At the transition-state theory on rev-vdW-DF2//r2SCAN+rVV10 level, the reaction Mo(CO)6 → MoC6O6(NH2)* (in which the surface's Si-N bond parts, with what it took from the surface in brackets) at a full inhibitor layer of butyltrihydroxysilane (bound by Si(nBu)(OH)3 + NH2* → SiC4H11O3* + NH3; 3.4 per nm²) on amorphous Si₃N₄ with surface densities of 4.3 NH₂ and 4.3 NH per nm² (1.16 nm² cell, gas at 10 Pa) (remark: not checked against measurements; from a constrained structure, not a true saddle; its edge-sharing tetrahedra may be unusually reactive; one patch of a glass that a learned potential made; the slab has a lower form; with estimated vibrations) shows a lg(k/s⁻¹) for the reaction starting from the adsorbed state, 250 °C of -30.5.